First-principles data

At the rev-vdW-DF2//r2SCAN+rVV10 level, the reaction GaCH3(g) + H* → GaH(CH3)* (insertion in a surface bond) at a surface Si atom on 2×1-reconstructed silicon (001) surface passivated with hydrogen (A_cell = 2.36 nm²) (remark: not checked against measurements) shows a reactant Ead (negative for exothermic adsorption) of -0.60 eV and a reaction energy relative to the separated reactants of -1.08 eV.